Simulation summary

WAl8 in I4/mmm (+2% biaxial strain in the (001) plane, other dimensions held) was studied in r²SCAN+rVV10, where its calculated band gap equals 0.00 eV. Within optPBE-vdW, U2Mo in I4/mmm is found to have a calculated band gap of 0.00 eV. trigonal Mn₃Fe₇ in P3m1, trigonal (shear strain of +2.25% between the [0001] and [112̄0] directions) was studied in DFT-r2SCAN, where its calculated band gap equals 0.00 eV. trigonal PtSnNbS₆ in P3m1, trigonal (shear strain of +1.12% between the [11̄00] and [112̄0] directions) was studied in rev-vdW-DF2, where its calculated band gap equals 0.00 eV.